Simulation summary

compound & symmetry & system & theory & remark & result \\
\hline
Zr3AlC2 MAX phase & P63/mmc & Ti substituting for Al, 1 in 6 & PET-OMat-S (machine-learned potential) & - & substitutional energy 1.5 eV \\
InN & F-43m & Cl substituting for N, 1 in 16 & optB88-vdW & doubtful & net spin magnetization integrated over the cell 0.000 Bohr magnetons \\
CsTaSBr4 (1 0 0) surface & C2, monoclinic & 5.6 Å film & r²SCAN & - & EA 4.5 eV \\
chalcopyrite lithium aluminum ditelluride (1 1 0) surface & - & 20.2 Å film & r²SCAN & - & γ_surf 0.4 J/m² \\